Calculated properties

Within MACE-MPA-0 (machine-learned potential), AlAuLiSc (F-43m, cubic) is found to have a G_VRH of 48.12 GPa, a Hill-averaged Young's modulus of 122.0 GPa, an elastic constant C11 of 121.3 GPa, an elastic constant C12 of 70.29 GPa, an elastic constant C44 of 73.53 GPa and a Poisson's ratio from the Hill-averaged bulk and shear moduli of 0.267.
Au2GaRhSc4 (R-3m, rhombohedral) was studied in MACE-MPA-0 (machine-learned potential), where its G_VRH equals 34.65 GPa, its Hill-averaged Young's modulus equals 91.65 GPa, its elastic constant C11 equals 138.1 GPa, its elastic constant C12 equals 65.35 GPa, its elastic constant C13 equals 53.02 GPa and its elastic constant C33 equals 155.1 GPa.
Within PET-OMat-S (machine-learned potential), H6RhY (R-3m, rhombohedral) is found to have a G_VRH of 37.34 GPa, a Hill-averaged Young's modulus of 94.09 GPa, an elastic constant C11 of 135.3 GPa, an elastic constant C12 of 33.86 GPa, an elastic constant C13 of 35.33 GPa and an elastic constant C33 of 110.7 GPa.
Within PET-OMAD-S+D3(BJ) (machine-learned potential), Ga2InSe3 (C2/m, monoclinic) is found to have a G_VRH of 20.22 GPa, a Hill-averaged Young's modulus of 50.72 GPa and a Poisson's ratio from the Hill-averaged bulk and shear moduli of 0.254.
O2Sc2Se (P-3m1, trigonal) was studied in SevenNet-l3i5 (machine-learned potential), where its G_VRH equals 48.97 GPa, its Hill-averaged Young's modulus equals 127.3 GPa, its elastic constant C11 equals 166.8 GPa, its elastic constant C12 equals 77.29 GPa, its elastic constant C13 equals 70.63 GPa and its elastic constant C33 equals 182.3 GPa.
Within PET-OMat-S (machine-learned potential), Mn6PtPd (Fm-3m) is found to have a G_VRH of 91.15 GPa, a Hill-averaged Young's modulus of 181.6 GPa, an elastic constant C11 of 122.8 GPa, an elastic constant C12 of 28.74 GPa, an elastic constant C44 of 141.7 GPa and a Poisson's ratio from the Hill-averaged bulk and shear moduli of -0.004.
Within PET-OMat-S (machine-learned potential), Cd2MgSSe2 (Cmc21, orthorhombic) is found to have a G_VRH of 16.00 GPa, a Hill-averaged Young's modulus of 43.12 GPa, a Poisson's ratio from the Hill-averaged bulk and shear moduli of 0.348, a longitudinal acoustic velocity (polycrystalline average) of 3.938 km/s, a S-wave velocity of the polycrystalline material of 1.903 km/s and a θ_D from elastic constants of 210.9 K.
HgPb3Se2Te2 (Cmmm, orthorhombic) was studied in MACE-MPA-0 (machine-learned potential), where its G_VRH equals 10.14 GPa, its Hill-averaged Young's modulus equals 27.89 GPa, its Poisson's ratio from the Hill-averaged bulk and shear moduli equals 0.376, its longitudinal acoustic velocity (polycrystalline average) equals 2.509 km/s, its S-wave velocity of the polycrystalline material equals 1.120 km/s and its θ_D from elastic constants equals 118.8 K.
Within PET-OMat-S (machine-learned potential), vacancy-ordered double perovskite Cl6K2Sn (Fm-3m, cubic) is found to have a G_VRH of 5.88 GPa, a Hill-averaged Young's modulus of 14.99 GPa, an elastic constant C11 of 16.95 GPa, an elastic constant C12 of 8.17 GPa, an elastic constant C44 of 7.15 GPa and a Poisson's ratio from the Hill-averaged bulk and shear moduli of 0.275.
Within PET-MAD-S 1.6 (machine-learned potential), kesterite Cu2ZnSiS4 (I-4) is found to have a G_VRH of 32.88 GPa, a Hill-averaged Young's modulus of 86.75 GPa, an elastic constant C11 of 106.1 GPa, an elastic constant C12 of 65.67 GPa, an elastic constant C13 of 67.16 GPa and an elastic constant C33 of 106.7 GPa.
Within PET-OMAD-S (machine-learned potential), MgSr4Zn3 (I4/mmm, tetragonal) is found to have a G_VRH of 18.51 GPa, a Hill-averaged Young's modulus of 44.86 GPa, a highest Γ-point phonon frequency of the simulation cell of 186.4 cm-1, an energy relative to the P4/mmm ordering of -3.454 meV atom⁻¹, a Poisson's ratio from the Hill-averaged bulk and shear moduli of 0.212 and a longitudinal acoustic velocity (polycrystalline average) of 3.550 km/s.
Within SevenNet-l3i5 (machine-learned potential), Y2InC (P63/mmc) is found to have a G_VRH of 39.19 GPa, a Hill-averaged Young's modulus of 100.5 GPa, an elastic constant C11 of 135.4 GPa, an elastic constant C12 of 63.24 GPa, an elastic constant C13 of 41.51 GPa and an elastic constant C33 of 131.0 GPa.
Within PET-OMat-S (machine-learned potential), CCuY (P42/mmc, tetragonal) is found to have a G_VRH of 56.85 GPa, a Hill-averaged Young's modulus of 147.0 GPa, an elastic constant C11 of 278.4 GPa, an elastic constant C12 of 48.36 GPa, an elastic constant C13 of 51.73 GPa and an elastic constant C33 of 211.3 GPa.
Within MACE-MPA-0 (machine-learned potential), Ag6CaGe2 (P4/mmm, tetragonal) (at the lattice parameters of CaAg6Sn2) is found to have a G_VRH of 13.23 GPa, a Hill-averaged Young's modulus of 35.27 GPa, an elastic constant C11 of 57.95 GPa, an elastic constant C12 of 13.18 GPa, an elastic constant C13 of 31.84 GPa and an elastic constant C33 of 49.31 GPa.
Within PET-MAD-S 1.6 (machine-learned potential), IrTa4Zn3 (Pmmm, orthorhombic) is found to have a G_VRH of 57.60 GPa, a Hill-averaged Young's modulus of 156.1 GPa, a Poisson's ratio from the Hill-averaged bulk and shear moduli of 0.354, a longitudinal acoustic velocity (polycrystalline average) of 4.175 km/s, a S-wave velocity of the polycrystalline material of 1.982 km/s and a θ_D from elastic constants of 264.9 K.
Within PET-OMat-S (machine-learned potential), PS2Sc4Si (Cccm, orthorhombic) is found to have a G_VRH of 59.70 GPa, a Hill-averaged Young's modulus of 147.5 GPa, a highest Γ-point phonon frequency of the simulation cell of 355.9 cm-1, an energy relative to the I-4m2 ordering of 1.231 meV atom⁻¹, a Poisson's ratio from the Hill-averaged bulk and shear moduli of 0.235 and a longitudinal acoustic velocity (polycrystalline average) of 7.169 km/s.